formula; symmetry; case; functional; lattice constant a [Å]; lattice constant b [Å]; lattice constant c [Å]; density [g/cm³]; mean distance to the nearest neighbour [Å]; shortest distance from S to its first shell of neighbours [Å]
VSCl; C2/m; uniaxially strained by -0.8% along [010]; r2SCAN+D3(BJ); 11.89; 3.216; 5.720; 3.621; 2.333; 2.272